Calculated properties

crystal & space group & functional & result \\
\hline
Sr$_6$Ir(CN$_2$)$_2$N$_3$ & P2$_1$2$_1$2, #18 & r²SCAN & elastic constant C$_{11}$ 131 GPa; elastic constant C$_{12}$ 49.2 GPa; elastic constant C$_{13}$ 36.3 GPa; elastic constant C$_{22}$ 102 GPa; elastic constant C$_{23}$ 37.9 GPa; elastic constant C$_{33}$ 103 GPa \\
zirconium monogermanide (ZrGe) & Fm$\bar{3}$m, #225 & r²SCAN & elastic constant C$_{11}$ 265 GPa; elastic constant C$_{12}$ 41.6 GPa; elastic constant C$_{44}$ 30.6 GPa \\